otherwise hydrogen-terminated Si(110) surface, band of the Si-H stretch of SiH bonded to three Si (2 modes per cell) beside the reacting site before the step Ga(CH3)3(g) → Ga(CH3)2* + CH3* (at two bonded surface atoms (bare Si and bare Si)), 1.3 nm² supercell by rev-vdW-DF2 -> mean length of the bonds involved in the stretch 1.506 Å
pristine Rh(111), band of the antisymmetric Rh-O stretch of O bonded to three Rh (2 modes per cell) at the reacting site after the step OMe* → O* + CH3* (earlier: OMe is adsorbed alone), 1.0 nm² supercell by r2SCAN+rVV10 (remark: the product may have lower forms) -> mean length of the bonds involved in the stretch 1.987 Å, Cartesian interatomic force constant along the bond 8.5 eV/Å²
α-cristobalite SiO2(101) with 4.9 single silanols per nm², band of the symmetric Mo-Cl stretch of Cl bonded to Mo (one mode per cell) at the reacting site after the step O-H* + MoCl5 → O-MoCl4* + HCl, 1.6 nm² cell by r2SCAN+rVV10 (remark: the product may have lower forms) -> mean length of the bonds involved in the stretch 2.255 Å, Cartesian interatomic force constant along the bond 14.0 eV/Å²
pristine Mo(110), band of the C-H stretch of CH bonded to two C and N (2 modes per cell) at the reacting site after the step SiH3(NiPr2) → SiH3* + NiPr2*, 1.1 nm² supercell by DFT (PBEsol) (remark: the product may have lower forms) -> mean length of the bonds involved in the stretch 1.141 Å
AlN(10-10) passivated with one NH2 group on every outermost Al and one H atom on every outermost N, band of the antisymmetric N-C stretch of CH3 bonded to N (the higher in wavenumber of 2 such; 2 modes per cell) at the reacting site after the step N-H* + Hf(NMe2)4 → N-Hf(NMe2)3* + HNMe2, 0.9 nm² supercell by rev-vdW-DF2 (remark: the product may have lower forms) -> mean length of the bonds involved in the stretch 1.451 Å
amorphous HfO2 surface with 6.7 OH groups per nm², band of the symmetric Hf-O stretch of OH bonded to two Hf (mixed with the Hf-O stretch of OH bonded to Hf; one mode per cell) at the reacting site before the step O-H* + HfCl4 → O-HfCl3* + HCl, 1.2 nm² supercell by DFT (PBEsol) (remark: one small patch, and a learned potential made the glass) -> mean length of the bonds involved in the stretch 2.109 Å
Ru(0001), with a quarter layer of O in hcp hollows (2×2), band of the Mo-O stretch of O bonded to Mo and Ru (one mode per cell) at the reacting site after the step MoO2Cl2 → MoO2Cl* + Cl*, 1.0 nm² cell by rev-vdW-DF2 (remark: the product may have lower forms) -> mean length of the bonds involved in the stretch 1.783 Å
amorphous InGaZnO4 surface with 6.9 OH groups per nm², band of the Ga-O stretch of OH bonded to Ga (one mode per cell) at the reacting site before the step O-H* + O-SiH2(NEt2)* → (O)2SiH2* + HNEt2 (earlier: SiH2(NEt2)2 binds at O-H and loses NEt2 as HNEt2), 1.2 nm² supercell by DFT (PBEsol) (remark: one small patch, and a learned potential made the glass) -> mean length of the bonds involved in the stretch 1.832 Å
hydroxylated hexagonal La2O3(0001) surface with 10.0 OH/nm², band of the Hf-O stretch of OH bonded to Hf and two La (mixed with the skeletal bend at La bonded to eight O; bend of OH bonded to three La; one mode per cell) at the reacting site before the step O-H* + O-HfCl3* → (O)2HfCl2* + HCl (earlier: HfCl4 binds at O-H and loses Cl as HCl), 1.2 nm² supercell by r2SCAN+rVV10 (remark: one of several forms of this termination) -> mean length of the bonds involved in the stretch 2.106 Å, Cartesian interatomic force constant along the bond 6.9 eV/Å², share of the assigned vibration in the band 29 %
hydroxylated α-Al2O3(0001) surface with 15.3 bridging OH groups per nm², band of the symmetric C-H stretch of CH2 bonded to two C (one mode per cell) at the reacting site after the step O-H* + Si(nPr)Cl3 → O-Si(nPr)Cl2* + HCl, 1.4 nm² supercell by DFT (PBEsol) (remark: the product may have lower forms) -> mean length of the bonds involved in the stretch 1.105 Å
β-Si3N4(0001) with 6.0 NH2 and 6.0 NH per nm², band of the symmetric C-H stretch of CH2 bonded to C and N (mixed with the symmetric C-H stretch of CH3 bonded to N; one mode per cell) at the reacting site before the step N-Hf(NH2)(NEtMe)2* + NH3 → N-Hf(NH2)2(NEtMe)* + HNEtMe (earlier: Hf(NEtMe)4 binds at N-H and loses NEtMe as HNEtMe, then NH3 replaces the grafted group's NEtMe with NH2, releasing HNEtMe), 1.5 nm² cell by rev-vdW-DF2 -> mean length of the bonds involved in the stretch 1.116 Å
hydroxylated wurtzite ZnO(0001), with 5.6 bridging OH per nm², band of the Zn-O stretch of OH bonded to Mo and Zn (one mode per cell) at the reacting site after the step O-H* + MoO2Cl2 → O-MoO2Cl* + HCl, 1.1 nm² cell by DFT (PBEsol) (remark: the slab has an unscreened polarization field; the product may have lower forms) -> mean length of the bonds involved in the stretch 2.068 Å